First-principles data

low-density amorphous InGaZnO4 (5.53 g/cm³), Zn atom (with a share of the trapped electrons; neighbours O at 1.95, 1.99 and 2.11 Å; nearest metal Zn at 2.52 Å; 2.46 Å from the defect) at an O vacancy holding one H (charge -1; as H on metal; the missing O was bonded to 1 Ga and 3 Zn; nearest metals Zn at 2.0 Å, Ga at 2.2 Å, Zn at 2.5 Å, Zn at 2.5 Å and Zn at 2.7 Å) by HSE06 on r2SCAN geometries (remark: such values missed their lab check; a learned potential made the glass; it may ionize in a larger cell; metals trap two of the electrons, and in HSE06 such forms are almost never as stable as charge +1) => ⁶⁷Zn quadrupole coupling constant (C_Q) 32.0 MHz, asymmetry parameter of the nuclear quadrupole interaction 0.36
bare cubic TaN(100), distorted, surface Ta atom (bonded to 5 N, and to Cl of the adsorbate; level with the adsorbate-free surface's top heavy atom) beside reacted Cl2 (split into 2 × Cl (on Ta)), coverage 0.65 per nm² by RPBE ΔSCF on r2SCAN+rVV10 geometries (remark: its lab check passed, but had no case like this; the thin slab distorts; the surface is metastable, as it has a lower form; the slab is probably too thin, so it may be 0.4 eV off; its calibration, in a metal, may not carry over; other products may be lower) => Ta 4f7/2 XPS peak position on a Fermi-referenced binding-energy scale calibrated with one measured line 24.08 eV
α-quartz silica, C_{Si}-Mg_{Si} associate, charge -2, atom: O with 1 C at 1.28 Å and 1 Mg at 1.93 Å, 1.3 Å from the defect by r2SCAN => ground-state Bader charge of O -1.36 e, O Bader charge variation ΔQ with respect to the perfect lattice 0.26 e
a shorted capacitor of polar (Pca21) Hf0.5Zr0.5O2 (111) between W-ended WN(0001) electrodes, 6 cation planes thick, ordered alloy, NiAs-type WN strained to fit the film, abrupt single-domain model, polarization counted from cubic fluorite by LDA on r2SCAN+rVV10 geometries (remark: the same calculation in HSE06 missed its lab check) => n-type SBH (polarization away from the interface) 1.09 eV, n-type SBH (polarization into the interface) 1.66 eV, Schottky barrier for holes ΦBp (P away from the contact) 2.86 eV, Φp (P pointing toward the interface) 2.29 eV
M-phase (P21/c) HfO2 (-111) film with 5 layers of metal ions and vacuum on both sides, clean surface, 1×2 supercell by one-shot HSE06 on r2SCAN+rVV10 orbitals and geometries (remark: not checked against measurements; the k-mesh can miss a band edge) => Eea relative to the bulk conduction-band edge (mean of both sides) 2.27 eV
reaction N(CH3)2* → CH3N* + CH3* on Al-terminated γ-TiAl(110) by r2SCAN+rVV10//rev-vdW-DF2 (remark: not checked against measurements; the slab's lower magnetic state isn't used) => ΔrE for separately adsorbed species -0.47 eV
single chromium adatom on suspended monolayer MoSe2 (1H polytype) without defects, at the transition state for crossing the sheet by r2SCAN+rVV10 => atom-to-midplane distance of the sheet 0.82 angstrom, QB(Cr) 0.77 e, Hirshfeld-partitioned spin magnetization on Cr 1.89 μB, net spin moment 2 μB, shortest Cr-Se distance 2.29 angstrom, shortest Cr-Mo distance 2.29 angstrom
pseudomorphic osmium on tungsten (100), 3-ML overlayer by r2SCAN+rVV10 (remark: the slab's magnetism may be an artefact) => vacuum level relative to the Fermi level 4.47 eV, nearest-neighbour distance between first-layer atoms and substrate W atoms 2.66 angstrom, Bader charge per atom in the first layer -0.55 e, abs(μ_spin) per atom (Hirshfeld, top layer) 0.19 μB, d-band centre of the outermost atomic layer, referenced to the Fermi energy -1.95 eV
bare, unpassivated (100) TiN, surface Ti atom (bonded to 5 N, and to O of the adsorbate; 0.3 Å above the adsorbate-free surface's top heavy atom; one of 3 alike) beside the adsorbed product of the step RuO4 → RuO3* + O*, areal coverage of 0.86 per square nanometer by r2SCAN ΔSCF on r2SCAN+rVV10 geometries (remark: its lab check passed, but had no case like this; may be in another magnetic state; the product may have lower forms) => initial-state contribution to the Ti 2p3/2 core-level shift relative to the substrate peak 0.23 eV
adsorbed CH3CH(CH3)CH3 on Al-terminated θ-CuAl2(001) by detailed balance with unit sticking on optB88-vdW//rev-vdW-DF2 (remark: the same calculation in rev-vdW-DF2 missed its lab check on binding energies) => log₁₀ of the desorption rate coefficient in s⁻¹ at 200 °C 10.9, log₁₀ of the desorption rate coefficient in s⁻¹ at 300 °C 11.6, log₁₀ of the desorption rate coefficient in s⁻¹ at 400 °C 12.0
clean Ru(0001) surface, band of the antisymmetric C-H stretch of CH3 bonded to N (2 modes per cell) at the reacting site before the step NMe2* + H* → HNMe2 (earlier: HNMe2 dissociates at a bond to H), 1.0 nm² surface cell by rev-vdW-DF2 (remark: not checked against measurements) => infrared intensity per cell for polarization perpendicular to the surface 0.0 km/mol
dimerized Si(100)-(2×1) with one terminal Si-H bond per dimer atom, etch step (*O)(*Si)(*SiH)SiH + HCl(g) → (*Si)(*SiH)SiHCl + *OH (HCl breaking the Si-O back bond; O inserted in one of its back bonds), cell area 1.18 nm² by HSE06-D3(BJ)//r2SCAN+rVV10 with a CCSD(T) cluster correction (remark: not checked against measurements) => reactant adsorption energy (negative if bound) -0.29 eV, ΔE (separated reactants → product) 0.64 eV
N on O's site with added H near the interface of amorphous HfO2 on amorphous InGaZn4O7, 2.7 Å into the amorphous InGaZn4O7 from interface 1 by HSE06 (remark: one site in one model; the passivant doesn't stay bonded at the defect; its depth differs with its charge) => net spin moment of the cell at charge +2 0.00 μB
amorphous Si3N4 film surface with NH2 and NH site densities of 4.3 and 4.3 nm⁻², respectively, reaction N-H* + HfCl4 → N-HfCl3* + HCl at a full inhibitor layer of benzotriazole (bound by benzotriazole + NH2* → C6H4N3* + NH3; 3.4 per nm²), surface cell area 1.16 nm² by HSE06-D3(BJ)//r2SCAN+rVV10 (remark: not checked against measurements; from a constrained structure, not a true saddle; its edge-sharing tetrahedra may be unusually reactive; one patch of a glass that a learned potential made; the slab has a lower form) => ETS relative to the separated reactants 1.28 eV, energy barrier with respect to the adsorbed state 2.05 eV, transition-state energy difference between the inhibited and uninhibited surfaces (inhibited − uninhibited, each at its best site) 2.78 eV
C in Fd-3m, interstitial Al, charge -1 by PBEsol (remark: from a small supercell, whose images affect the defect strongly) => Al–C distance (4th nearest C atom) 1.88 angstrom, Al–C stretching force constant for the 4th nearest C atom 14.3 eV/Å², Al–C distance (5th nearest C atom) 1.90 angstrom, Al–C stretching force constant for the 5th nearest C atom 13.8 eV/Å²
amorphous Al2O3 with one added Bi atom, in charge state +1, EF = (E_VBM + E_CBM)/2, averaged over the most favourable site per cell by DD-PBE0 on r2SCAN geometries (remark: not checked against measurements; a learned potential made the glass) => dissolution energy with respect to a free Bi atom 0.23 eV
N_O in amorphous In-Zn oxide (In:Zn = 2:1), O site originally coordinated by Zn (1.90 Å) and two In (2.05, 2.08 Å), EF at the CBM, referenced to ½N2 and ½O2 by DD-PBE0 (remark: a learned potential made the glass; not checked against measurements, and a related check on crystals missed; one site in one model) => formation energy of the defect in the +1 charge state 4.91 eV
the gas-phase reaction Sr(OEt)2 → Sr(OH)(OEt) + C2H4 by transition-state theory on ωB97M(2)//PBE0-D3(BJ) (remark: not checked against measurements) => log10 of the HPL rate constant k∞ in s⁻¹ at 200 °C -15.3, log10 of the HPL rate constant k∞ in s⁻¹ at 300 °C -10.3, log10 of the HPL rate constant k∞ in s⁻¹ at 400 °C -6.8
Mo(OH)Cl4* fragmentation step giving MoCl4* + OH* on an Mo(110) slab by r2SCAN+rVV10//rev-vdW-DF2 (remark: this method puts whole depositions too far uphill) => ΔrE for separately adsorbed species -1.11 eV
Al7GaN8 in No. 8, Fe_{Al}, ordered compound, not a random alloy, Wyckoff site 2a, 4 × N at d_avg = 1.90 Å by r2SCAN with HSE06 band edges (remark: less sure for a partly filled d or f shell; a charge may not be stable; the host's gap may be too narrow; this method missed its lab check) => double donor level (+2/+1) above Ev 0.21 eV, double donor level (+2/+1) below Ec 5.02 eV
CH2NH adsorbed on Al/Co-terminated CoAl(110) by optB88-vdW//rev-vdW-DF2 (remark: the same calculation in rev-vdW-DF2 missed its lab check) => adsorption energy (negative values indicate binding) -1.87 eV, ΔEf (vs. CH4(g), NH3(g), H2(g)) 0.48 eV
carbon-doped InAs (F-43m) with a dopant concentration of 5.6×10²⁰ atoms/cm³ (3.12% of the arsenic replaced), periodically arranged neutral dopants, cell fixed to the undoped r2SCAN+rVV10 one by r2SCAN (remark: the same calculation in HSE06 missed its lab check) => spin-orbit-induced change in the Drude effective mass of the dopant-free host with the same number of holes in rigid bands 24 %
atomic H adsorbed on Ge(100)-(2×1), with one Cl on each dimer atom, coverage 0.78 per nm² by r2SCAN+rVV10 (remark: distant slab atoms move, so it may depend on the cell's size; a bond of the surface opens) => shortest bond from adsorbate H to surface Ge 1.53 angstrom
gaseous SiMe3(acac), name: (acetylacetonato)trimethylsilane by B2GP-PLYP-D3(BJ)//ωB97X-D3(BJ) (remark: not checked against measurements) => IE_v 8.82 eV, adiabatic ionization energy (AIE) with the cation as a loose complex of fragments 7.13 eV, adiabatic electron affinity Eea 0.18 eV, vertical detachment energy of the anion 0.83 eV
sapphire (alumina), B_{Al}, μi = μi(pure element) for every species by rev-vdW-DF2 with HSE06 band edges (remark: not checked against measurements) => formation energy (EF = Eg/2) 3.37 eV, defect charge state q (EF at midgap) 0.00 e
amorphous phase of In-Ga-Zn-O with 3:2:1 cation stoichiometry, Ga atom (bonded to 4 O; 3.58 Å from the defect) at an O vacancy holding one H (charge -1; as H on metal; the missing O was bonded to 2 In and 2 Ga; nearest metals In at 2.0 Å, In at 2.3 Å, Ga at 2.3 Å, Ga at 2.3 Å and In at 2.9 Å) by r2SCAN (remark: such values missed their lab check; a learned potential made the glass; it may ionize in a larger cell; metals trap two of the electrons, and in HSE06 such forms are almost never as stable as charge +1) => ⁷¹Ga quadrupolar coupling constant C_Q 25.0 MHz, asymmetry parameter of the nuclear quadrupole interaction 0.74
gaseous SiMe3Br, name: bromotrimethylsilane by binary-encounter-Bethe (BEB) theory on Hartree-Fock orbitals with an ωB97M-V threshold (remark: not checked against measurements) => total electron ionization cross section at 100 eV 15.2 Å², total electron ionization cross section at 200 eV 11.6 Å², total electron ionization cross section at 500 eV 6.63 Å², total electron ionization cross section at 1000 eV 3.97 Å²
subsurface O interstitial in RhAl(110) (Al/Rh termination), oxygen overlayer of 5.3 atoms/nm² (4 per cell), most loosely bound atom at its most stable interstitial site 2.15–4.3 Å deep, others left adsorbed by rev-vdW-DF2 (remark: this method missed its lab check on pure metals) => ΔE vs. O(ads) 3.38 eV